crystal; space group; system; theory; remark; result
MgPt3Ga3; R-3; -; DFT-PBEsol; -; compression modulus 149 GPa
indium bismuthide; P4/nmm; Y atom occupying an In lattice site, 1 in 16; DFT-PBEsol; -; "cell parameter a 4.937 angstrom; length of lattice vector c 4.774 angstrom; average distance from the impurity site to the 12 nearest atoms 3.449 angstrom; ΔV_atom/V_atom -0.408 %"
Ti3Mo2Co; P4/mmm; -; MACE-MPA-0 (machine-learned potential); -; "elastic constant C44 22.46 GPa; Voigt-Reuss-Hill Poisson ratio ν_VRH 0.407; longitudinal wave velocity of the polycrystalline aggregate 5.075 km/s; vt (polycrystal) 2.007 km/s; elastic Debye temperature θD 274.6 K"
PdZn3(100) surface; I4/mmm; 3.7 Å film; DFT-r2SCAN; -; "mean nearest-neighbour distance 2.593 angstrom; height difference between the highest and lowest nuclei in the film 2.001 angstrom; closest atom–atom distance 2.514 angstrom"
NbV3Rh4In2; Amm2; -; DFT-PBEsol; -; "modulus of rigidity (Hill average) 62.50 GPa; Young's modulus E in the Hill approximation 168.9 GPa; highest Γ-point phonon frequency of the simulation cell 309.1 cm^-1; mixing energy relative to V2Rh2In and Nb2Rh2In in the I4/mmm structure 20.15 meV atom⁻¹; Voigt-Reuss-Hill Poisson ratio ν_VRH 0.351; longitudinal wave velocity of the polycrystalline aggregate 5.275 km/s"
CeNiSb2; P4/nmm; neutral Ni-site vacancy, 32-atom cell, from the pure elements; DFT-r2SCAN; -; formation energy 0.1 eV
TiAu2(101) surface; I4/mmm; 12.7 Å film; r2SCAN+D3(BJ)-ATM; -; magnetic moment 0.2 μB per atom
Mg8ScPt6; R-3; neutral C interstitial defect, 30-atom cell, from the pure elements; DFT-PBEsol; -; formation energy 2.6 eV
cubic dititanium carbide; -; neutral C self-interstitial, 24-atom cell, Ti-rich; DFT-PBEsol; -; formation energy 0.2 eV
Zr2Rh2Ag(100) surface; P4/mbm; 11.2 Å film; DFT-PBEsol; doubtful; N(E) within ~0.2 eV of EF 0.863 states/eV per atom
MgCdHg6S8; P-42m; Br substituting for S (next to 1 Cd and 3 Hg), 1 in 16; PBEsol+D3; -; "theoretical widest band gap in the vicinity of the Fermi level 0.243 eV; theoretical energy of the lowest unoccupied state relative to the highest occupied state 0.000 eV"
Zr4InN3; P6_3/mmc; neutral Zr-site vacancy (3-fold site), 48-atom cell; DFT-PBEsol; -; N(E) within ~0.4 eV of EF 0.330 states/eV per atom
Ti2VIr3(110) surface; P4/mmm; 8.0 Å film; DFT-r2SCAN; -; "mean nearest-neighbour distance 2.592 angstrom; height difference between the highest and lowest nuclei in the film 6.747 angstrom; closest atom–atom distance 2.555 angstrom"
Zn2Ga3Al6; R-3m; neutral Ga-on-Zn antisite defect, 44-atom cell, from the pure elements; PET-OMAD-S (machine-learned potential); -; formation energy 0.0 eV
Sc2TiGa9; P4/mmm; Si atom occupying a Ga lattice site (site 4 of 4), 1 in 18; DFT-PBEsol; -; ΔE_sub 0.4 eV
Ta3Nb2Fe(010) surface; Cmmm; 13.5 Å film; DFT-PBEsol; -; workfunction 4.7 eV
Cs2N3Br; P4/mbm; neutral Br-site vacancy, 24-atom cell; DFT-PBEsol; -; "total magnetic moment per cell 1 μ_B; largest atomic spin magnetic moment 0.014 μ_B"
Ba4SSe3; R-3m; neutral Ba-site vacancy (next to 3 S and 3 Se), 32-atom cell, from the pure elements; DFT-r2SCAN; -; formation energy 7.7 eV
Cs3MnH5; I4/mcm; -; DFT-r2SCAN; -; "cell parameter a 8.330 angstrom; length of lattice vector c 12.57 angstrom"
ZrGeSSe3; Cmc2_1; sheet, 1 layer; HSE03; -; theoretical band gap 1.6 eV
Ti3Ni3GeSi2; -; (10-10) film, about 10 Å thick (on the ordered crystal's own axes); DFT-HSE06; -; theoretical band gap 0.0 eV
ZrFe4Al8; C2/m; neutral Al-site vacancy (12-fold site), 26-atom cell; DFT-PBEsol; doubtful: it relaxed to a cell whose proportions differ from the given one's by over 8%; "N(E) within ~0.4 eV of EF 0.629 states/eV per atom; degree of spin polarisation around EF -20.36 %; total magnetic moment per cell 9.902 μ_B; largest atomic spin magnetic moment 1.420 μ_B"
HfV3C4; R-3m; (11-20) surface, 4.5 Å film; DFT-r2SCAN; -; surface energy γ 3.3 J m-2
HfTi2C3; I4/mmm; -; DFT-HSE06; -; theoretical band gap 0.0 eV